[r²SCAN] hexagonal LaCoNi (space group P-6m2), neutral interstitial H (H_{i}), 24-atom cell, from the pure elements (remark: doubtful: it includes the strain energy of another functional's geometry): ΔEf = -0.35 eV
[GGA-PBEsol] tetragonal Ta3Mo (space group I4/mmm), neutral vacancy on the Ta sublattice (VTa) (site 3 of 3), 32-atom cell, Mo-rich: ΔEf = 2.74 eV
[LDA] monoclinic ordered In0.2Ga0.8As0.8Sb0.2 (space group Cm), neutral vacancy on the As sublattice (VAs) (site 4 of 4), 30-atom cell, from the pure elements: ΔEf = 3.24 eV
[LDA] monoclinic Sn2GeSi11 (space group Cm), neutral vacancy on the Si sublattice (VSi) (site 7 of 11), 42-atom cell, from the pure elements (remark: doubtful: it includes the strain energy of another functional's geometry): ΔEf = 3.04 eV
[r²SCAN] tetragonal La2PdNi3As4 (space group P-4m2), neutral vacancy on the La sublattice (VLa), 30-atom cell, from the pure elements: ΔEf = 4.81 eV
[r²SCAN] monoclinic ordered In0.4Ga0.6P0.2As0.8 (space group Cm), neutral vacancy on the In sublattice (VIn), 30-atom cell, from the pure elements: ΔEf = 3.83 eV
[LDA] tetragonal Sn3GeSi2 (space group I-4m2), neutral Sn self-interstitial (Sn_{i}), 30-atom cell, from the pure elements (remark: doubtful: it includes the strain energy of another functional's geometry): ΔEf = 2.49 eV
[SevenNet-0 (machine-learned potential)] La8SiBi5 (space group I-4), neutral Bi vacancy (site 1 of 2), 28-atom cell, from the pure elements: ΔEf = 2.54 eV
[r²SCAN] hexagonal La3CdAlS7 (space group P63), neutral vacancy on the S sublattice (VS) (site 1 of 3), 24-atom cell, from the pure elements: ΔEf = 4.42 eV
[LDA] cubic MgHfPtPd (space group F-43m), neutral Hf antisite on the Pt site (HfPt), 32-atom cell, from the pure elements (remark: doubtful: it includes the strain energy of another functional's geometry): ΔEf = 3.26 eV
[SOGGA] monoclinic Hf2RuSi2 (space group C2/m), neutral vacancy on the Hf sublattice (VHf) (16-fold site), 30-atom cell, from the pure elements (remark: doubtful: it includes the strain energy of another functional's geometry): ΔEf = 4.37 eV
[GGA-PBEsol] Zr2PtPdGa2 (space group P-6m2), neutral Ga vacancy (next to 3 Pt), 36-atom cell, from the pure elements: ΔEf = 2.46 eV
[r²SCAN] triclinic InGa6P3As4 (space group P1), neutral vacancy on the Ga sublattice (VGa) (site 6 of 6), 28-atom cell, from the pure elements: ΔEf = 4.10 eV
[HSE] triclinic In7P4Sb3 (space group P1), neutral vacancy on the Sb sublattice (VSb) (site 1 of 3), 28-atom cell, from the pure elements (remark: doubtful: it includes the strain energy of another functional's geometry): ΔEf = 2.37 eV
[PET-OMat-S (machine-learned potential)] hexagonal In3As2Sb (space group P63mc), neutral As antisite on the Sb site (AsSb), 36-atom cell, from the pure elements: ΔEf = -0.34 eV
[r²SCAN] tetragonal Cd6SSe2Te3 (space group P-4m2), neutral S self-interstitial (S_{i}), 24-atom cell, from the pure elements: ΔEf = 1.06 eV
[LDA] In4Al3AsSb6 (space group Cm), neutral In vacancy (site 2 of 4), 42-atom cell, from the pure elements (remark: doubtful: it includes the strain energy of another functional's geometry): ΔEf = 2.26 eV
[GGA-PBEsol] Y6Al2N (space group Fm-3m), neutral Al vacancy, 36-atom cell, from the pure elements: ΔEf = 3.34 eV
[optB88-vdW] monoclinic Zr2Ta2MoC5 (space group C2/m), neutral vacancy on the C sublattice (VC) (next to 3 Mo and 3 Zr), 30-atom cell, from the pure elements (remark: doubtful: it includes the strain energy of another functional's geometry): ΔEf = 0.08 eV
[MACE-MPA-0 (machine-learned potential)] orthorhombic Si4C3Ge (space group Amm2), neutral vacancy on the Si sublattice (VSi) (next to 2 C), 32-atom cell, from the pure elements: ΔEf = 0.54 eV
[GGA-PBEsol] ZrRh3Zn2 (space group P-3m1), neutral Zn vacancy (site 1 of 3), 36-atom cell, from the pure elements: ΔEf = 2.73 eV
[r²SCAN] tetragonal Y4CNO2 (space group I4/mmm), neutral vacancy on the C sublattice (VC), 32-atom cell, from the pure elements: ΔEf = 1.99 eV
[r2SCAN+rVV10] cubic Ti6PdSn (space group Pm-3), neutral Sn antisite on the Ti site (SnTi), 32-atom cell, from the pure elements: ΔEf = 0.08 eV
[HSE] rhombohedral LaYBiTe (space group R3m), neutral Bi antisite on the Y site (BiY), 52-atom cell, from the pure elements (remark: doubtful: it includes the strain energy of another functional's geometry): ΔEf = 2.97 eV